DFT results

ordered Hf$_{0.5}$Zr$_{0.5}$O$_{2}$ (Pc), Fe$_{\mathrm{Hf}}$, net magnetization 5 μB (q = +1), 6 μB (q = 0) by DFT (r2SCAN) (remark: the same atoms are lower as another defect; the spin is unsure; a lower electronic state was found; such values missed their lab check) => effective phonon energy at charge +1, +1/0 configuration coordinate 30 meV, ΔE$_{rel}$ at q = 0, initial geometry q = +1 1.16 eV, Huang–Rhys factor S for relaxation in charge state 0 from the geometry of charge state +1 34, effective phonon energy at charge 0, +1/0 configuration coordinate 29 meV, luminescence band width at 0 K for capture of an electron by the defect with charge +1 0.56 eV
InGaZnO$_{4}$ (P2/m), Al$_{\mathrm{Zn}}$–Li$_{\mathrm{Zn}}$ complex, cation-ordered cell, M = 1 μB at charge +1, M = 0 μB at charge 0 by hybrid DFT (HSE06) (remark: such values missed their lab check) => effective phonon energy at charge +1, +1/0 configuration coordinate 23 meV, ΔE$_{rel}$ at q = 0, initial geometry q = +1 1.45 eV, Huang–Rhys factor S for relaxation in charge state 0 from the geometry of charge state +1 43, effective phonon energy at charge 0, +1/0 configuration coordinate 31 meV, luminescence band width at 0 K for capture of an electron by the defect with charge +1 0.47 eV